First-principles data

Formula  Space group  Case  Method  Remark  Result
bare a-InGaZnO4  -  C atom (bonded to 2 H, C and S) of intact adsorbed EtSH, coverage = 0.86/nm2  r²SCAN+rVV10  one small patch, and a learned potential made the glass; at best metastable, as a reacted form is lower  bond length C-H 1.09 Å; bond length C-C 1.51 Å; bond length C-S 1.84 Å; height above the adsorbate-free surface's top heavy atom 0.7 Å
reactant complex of the gas-phase reaction Ti(N(CH3)2)4 + Si(OH)(NH2)3 → Ti(OSi(NH2)3)(N(CH3)2)3 + HN(CH3)2  -  singlet; second reactant: a molecular model of a silanol on nitride; surface modeled: silicon nitride  r²SCAN-D4//ωB97X-D3(BJ)  not checked against measurements  enthalpy at 298 K relative to the separated reactants -39.0 kJ/mol
heavily doped Si (Fd-3m) with Bi substituting for 1.85% of the host atoms (9.2×10²⁰ cm⁻³)  -  neutral dopants in a periodic supercell, undoped r2SCAN lattice parameters, without SOC  LAK on r²SCAN geometries  not checked against measurements  Fermi level above the conduction band edge (undoped host with as many electrons in rigid bands) 0.255 eV; density of states at the Fermi level (undoped host with as many electrons in rigid bands) 6.6e+21 per eV per cm³
Mo2IrB2  Pnnm  r2SCAN structure, axes c < a < b  r²SCAN + Boltzmann transport with a constant mean free path  not checked against measurements  transverse orbital magnetoresistance Δρ/ρ (averaged over three axes, with field times mean free path at 100 T nm) 2.8 %; transverse orbital magnetoresistance Δρ/ρ (averaged over three axes, with field times mean free path at 1000 T nm) 54 %; longitudinal orbital magnetoresistance Δρ/ρ (averaged over three axes, with field times mean free path at 100 T nm) 1.1 %; longitudinal orbital magnetoresistance Δρ/ρ (averaged over three axes, with field times mean free path at 1000 T nm) 19 %
an isolated pair of neutral Y and Hg atoms  -  lowest electronic state found, spin-unrestricted  scalar-relativistic r²SCAN  -  net number of unpaired spins (0.8 Å apart) 1; net number of unpaired spins (0.9 Å apart) 1; net number of unpaired spins (1 Å apart) 1; net number of unpaired spins (1.1 Å apart) 1; net number of unpaired spins (1.2 Å apart) 3; net number of unpaired spins (1.3 Å apart) 3
the reaction CHNH2* → NH2* + CH* on Ru(0001)  -  -  harmonic transition-state theory on optB88-vdW//rev-vdW-DF2  the same calculation in rev-vdW-DF2 missed its lab check on barriers  log10 of the forward rate constant in s⁻¹ (200 °C) 5.2; log10 of the forward rate constant in s⁻¹ (300 °C) 6.7; log10 of the forward rate constant in s⁻¹ (400 °C) 7.8; log10 of the backward rate constant in s⁻¹ (300 °C, per site at unit coverages) -0.8
amorphous In-Ga-Zn oxide (In:Ga:Zn = 1:1:4)  -  Zn atom (bonded to 4 O; 3.24 Å from the defect) at an O vacancy holding one H (charge -1; as H on metal; the missing O was bonded to 1 Ga and 3 Zn; nearest metals Ga at 1.7 Å, Zn at 2.0 Å, Zn at 2.5 Å, Zn at 2.6 Å and Zn at 3.3 Å)  r2SCAN  not checked against measurements; a learned potential made the glass; it may ionize in a larger cell; metals trap two of the electrons, and in HSE06 such forms are almost never as stable as charge +1; includes a lasting rearrangement of the glass; without the cell's charged background, about 0.2 eV higher per unit of positive charge; with the core hole its sign may differ  initial-state Zn 1s binding-energy shift (relative to its element's mean in the defect-free film) 0.01 eV; initial-state Zn 1s binding-energy shift (relative to the same atom without the defect) 0.14 eV
Si–Ge bond cleavage in Si(OH)3-GeH3 (a cluster model of SiGe) by F⁻ in aqueous solution  -  1 M etchant, 3 more waters treated explicitly, associative channel  ωB97M-V/SMD//B3LYP-D4  this method missed its lab check  electronic energy of the reactant complex relative to the separated reactants -59.8 kJ/mol; electronic energy of the first transition state relative to the separated reactants (Si-F forms) -44.5 kJ/mol; electronic energy of the first intermediate relative to the separated reactants (adduct) -52.3 kJ/mol; electronic energy of the second transition state relative to the separated reactants (Si-Ge breaks) -41.3 kJ/mol; electronic energy of the second intermediate relative to the separated reactants (with the bond broken and a new group on the center) -71.2 kJ/mol; electronic energy of the third transition state relative to the separated reactants (H transfer) -48.4 kJ/mol